According to HSE06 hybrid DFT, Fe on Hf's site in HfSiO4 (I41/amd) (net spin 5 μB at charge -1 and 4 μB at charge -2) (remark: such values missed their lab check) has a ΔE_rel at q = -1, initial geometry q = -2 of 0.91 eV, a Huang–Rhys factor for lattice relaxation after the charge-state change -2 → -1, evaluated in charge state -1 of 16, an effective phonon energy at charge -1, -1/-2 configuration coordinate of 48 meV, a ΔE_rel at q = -2, initial geometry q = -1 of 0.91 eV, a Huang–Rhys factor for lattice relaxation after the charge-state change -1 → -2, evaluated in charge state -2 of 16 and an effective phonon energy at charge -2, -1/-2 configuration coordinate of 47 meV.
At the HISS level, the carbon-hydrogen pair (C_O–Hᵢ) in HZO (Pc) (on the O site with 1 Hf + 2 Zr neighbours at a mean 2.11 Å, net spin 0 μB at charge +1 and 1 μB at charge 0) (remark: a lower electronic state was found; one charge is never the lowest (negative U); such values missed their lab check) shows a ΔE_rel at q = +1, initial geometry q = 0 of 2.79 eV.
According to HSE06 hybrid DFT, N on O's site in hexagonal La2O3 (P-3m1) (net spin 1 μB at charge +6 and 0 μB at charge +5, in a metastable form at charge +5) (remark: it has rearranged away from the named sites; one charge is never the lowest (negative U); an unsure charge correction; from an extrapolated curve; such values missed their lab check) has a ΔE_rel at q = +6, initial geometry q = +5 of 1.48 eV and a Huang–Rhys factor for lattice relaxation after the charge-state change +5 → +6, evaluated in charge state +6 of 42.
At the HISS level, the chlorine-hydrogen pair (Cl_C–Hᵢ) in 4H-silicon carbide (on the hexagonal site of C, net spin 1 μB at charge +1 and 0 μB at charge 0, in a metastable form at charge +1) (remark: such values missed their lab check) shows a ΔE_rel at q = +1, initial geometry q = 0 of 0.58 eV, a Huang–Rhys factor for lattice relaxation after the charge-state change 0 → +1, evaluated in charge state +1 of 8.8, an effective phonon energy at charge +1, +1/0 configuration coordinate of 61 meV, a ΔE_rel at q = 0, initial geometry q = +1 of 0.41 eV, a Huang–Rhys factor for lattice relaxation after the charge-state change +1 → 0, evaluated in charge state 0 of 6.0 and an effective phonon energy at charge 0, +1/0 configuration coordinate of 61 meV.